Computed values

Task: estimate the r2SCANh result for Mg5HfNb5BO21 (Cc).
Answer: net spin moment 0.00 μB per atom